Calculated properties

* Sc5Ir6Ga (Immm): r²SCAN gallium 4p occupation number per atom 2.4, normalized first moment of the occupied Ga 4p projected density of states about EF -4.28 eV
* Ni2RhBi4 (C2/m): r²SCAN ratio of absorption cross-section to particle volume for a small sphere suspended in water at wavelengths of 400 to 700 nm 14 μm²/μm³, ratio of absorption cross-section to particle volume for a small sphere suspended in water at wavelengths of 700 to 1350 nm 4.1 μm²/μm³
* Y4CuIn (P21/m): r²SCAN 4d-projected local density of states at the Fermi level per eV per yttrium atom 0.78, 3d-projected local density of states at the Fermi level per eV per copper atom 0.082, 5s-projected local density of states at the Fermi level per eV per indium atom 0.020, 5p-projected local density of states at the Fermi level per eV per indium atom 0.32
* ScGa2 (Cmmm): r²SCAN shear modulus μ 60.0 GPa, modulus of elasticity 145 GPa, Poisson ratio (ν) 0.21, crystallographic density Dx 5.78 g/cm³, bulk modulus under hydrostatic loading 81.8 GPa, universal anisotropic index 0.10
* Ni4RuAl5 (P4/mmm): r²SCAN absorptive part of the interband relative permittivity at 3 eV 8.1, absorptive part of the interband relative permittivity at 5 eV 9.7
* Na2Sc2NpSe6 (C2/m): r2SCAN+rVV10 energy offset ΔE to the next same-spin valence band 0.02 eV
* HfTiSe4 (P2/m): r2SCAN+rVV10 bulk modulus 36 GPa
* Y2RhGe2 (P4/mbm): r²SCAN average volume of yttrium atoms by Bader partitioning 15.7 Å3, average volume of rhodium atoms by Bader partitioning 24.5 Å3, average volume of germanium atoms by Bader partitioning 21.9 Å3